Simulation summary

Calculations on Fe3Ni3C2 [C2, monoclinic] (-4.5% uniaxial deformation along [001]) with r²SCAN yield a density of states within about 0.2 eV of the Fermi energy of 0.599 states/eV per atom, a spin polarization P close to the Fermi level of -35.46 % and a largest local magnetic moment (spin contribution) of 2.475 μ_B.
Calculations on FeCl2 (iron(II) chloride) [C2/m, monoclinic] ((001) in-plane biaxial strain of +3%) with rSCAN (remark: not the ground state; doubtful: the cells may be in different spin or electronic states, so their differences needn't come from the stated change) yield a density of states within about 0.4 eV of the Fermi energy of 0.785 states/eV per atom and a largest local magnetic moment (spin contribution) of 3.600 μ_B. As measured, unstrained FeCl2 (hexagonal, R-3m) has an ordered moment of 4.4 μB (for Fe, neutron diffraction).
With r²SCAN+D3(BJ), we obtain for 8H-silicon carbide [P63mc, hexagonal] (-4.5% uniaxial deformation along [0001]) an electron band mass of 0.38 m_e. In experiments on unstrained SiC (α, wurtzite, P63mc), the electron mass is 0.6 m_e.
Calculations on SnGe3O8 [Cmmm, orthorhombic] (+1.2% uniaxial deformation along [010]) with rigid-ion Morse (force field) yield an energy difference ΔE with respect to the unstrained lattice of 1.901 meV/atom and a uniaxial tensile stress (negative in compression) of 5.054 GPa.
Calculations on a 2D form of NbMo2ReS8 (ε_biax = +1% in plane) with PBEsol yield a mean NN distance of 2.396 Å, a vertical height h between the lowest and highest atoms of 3.168 Å, a min. Mo–1NN distance of 2.389 Å and a maximum first-shell Mo–neighbour separation r_max of 2.410 Å.
With PBE, we obtain for Ta3NbO10 [Pm, monoclinic] (at 5 GPa) an electron band mass of 0.56 m_e.
Calculations on SnSi7C8 [P3m1, trigonal] with HSE06@PBE yield a theoretical band gap of 1.69 eV.
Calculations on In3Ga2AlN6 [Cm, monoclinic] with PET-OMAD-S (machine-learned potential) yield a formation energy from the elements of -0.41 eV atom⁻¹.
Calculations on HfSnZr2O6S2 [Fmm2, orthorhombic] with HSEsol yield a theoretical minimum direct band gap of 3.153 eV.
With GW (G0W0@PBE), we obtain for rock-salt PbTe [Fm-3m] (-1.2% uniaxial strain along [001]) a theoretical minimum direct band gap of 1.024 eV. Measurements on unstrained PbTe (rocksalt, Fm-3m) find a smallest direct gap of 0.32 eV (300 K).
Calculations on ZrSi2O6 [C222, orthorhombic] (at the lattice parameters of GeSi2O6) with PBEsol yield a hole eff. mass (directional harmonic avg.) of 2.391 m_e.
With PBEsol, we obtain for V2CN [P-3m1] (-1% uniaxial strain along [0001]) a strain averaged over the two transverse directions of 0.287 %.
Calculations on Ga4Te2SeS [P3m1] (-1.2% biaxial strain in the (0001) plane) with PBE+D3(BJ) yield a cell parameter a of 3.855 Å, a unit-cell edge length c of 16.20 Å, a mass per unit volume of 5.139 g/cc, a mean NN distance of 2.485 Å, a min. S–1NN distance of 2.423 Å and a maximum first-shell S–neighbour separation r_max of 2.423 Å.
Calculations on ZrGeSi [Fdd2, orthorhombic] with PBE yield a mass per unit volume of 6.091 g/cc, a mean NN distance of 2.705 Å, a cell parameter a of 5.199 Å, a cell length b of 9.110 Å, a unit-cell edge length c of 8.838 Å and a mean bond length between the Zr site and its 10 nearest neighbours of 2.882 Å.
With MACE-MPA-0 (machine-learned potential), we obtain for LaPbAlTiO6 [P42/mmc, tetragonal] a transverse elastic wave velocity in the polycrystal of 3.736 km/s and a Debye temperature ΘD from the average sound velocity of 542.8 K.
Calculations on WMo [Cmmm] (+0.8% biaxial strain in the (100) plane) with LDA yield a cell volume per atom of 15.4 Å³ per atom.
With PBE, we obtain for InGaAlP3 [P3m1, trigonal] (at the lattice parameters of InGaAlAs3) a bulk modulus B of 39 GPa.
With PBE, we obtain for ZnSc2O4 spinel ((001) in-plane biaxial strain of +1%) a theoretical minimum direct band gap of 3.028 eV.
Calculations on Hf2AuAl3 [R-3m, rhombohedral] ((11-20) in-plane biaxial strain of +2.4%) with MACE-MPA-0 (machine-learned potential) yield an energy difference ΔE with respect to the unstrained lattice of 17.79 meV/atom and an average of the two in-plane principal stresses (tension taken as positive) of 6.463 GPa.
Calculations on LaH3 (lanthanum trihydride) [Fm-3m, cubic] (+0.5% uniaxial deformation along [110]) with revPBE yield a cell volume per atom of 11.0 Å³ per atom.
With PBE+U, we obtain for Li2Fe3TaO8 [C2/m, monoclinic] a largest local magnetic moment (spin contribution) of 4.280 μ_B.
With Stillinger-Weber (force field), we obtain for Cd3Hg3SeTe5 [Cm] (+2% uniaxial strain along [100]) an energy difference ΔE with respect to the unstrained lattice of 1.968 meV/atom and a uniaxial tensile stress (negative in compression) of 0.966 GPa.
Calculations on MgRuP2 [R3m, rhombohedral] with PET-OMat-S (machine-learned potential) (remark: without LO-TO splitting) yield an ω_max(Γ) of 402 cm⁻¹.
With MACE-MPA-0 (machine-learned potential), we obtain for Al8P7N [R3m, rhombohedral] a stiffness matrix element C44 of 36.97 GPa, a Hill-averaged Poisson ratio of 0.338, a Vickers hardness (empirical model) of 5.357 GPa, a polycrystalline P-wave velocity of 7.793 km/s, a transverse elastic wave velocity in the polycrystal of 3.856 km/s and a Debye temperature ΘD from the average sound velocity of 479.3 K.